Task: estimate the PBEsol on r²SCAN geometries result for the double-layer Shockley stacking fault (6,2) on the (0001) basal plane of SiC (P63mc) (4H polytype, Zhdanov numbers counted towards the Si face, under 3% compressive strain along the plane's normal, counting the work against that constant stress).
Answer: electron potential-energy step across the fault, towards the cation face -0.347 eV